Formula  Space group  Case  Method  Result
Sn2GeSiO8  P2/m  -  PBEsol  volume 10 Å³/atom
Hf2TiTe6  -  neutral vacant Hf site (Vac_Hf) in a sheet, 27-atom supercell, elemental reference states  PBEsol  defect formation energy 4.3 eV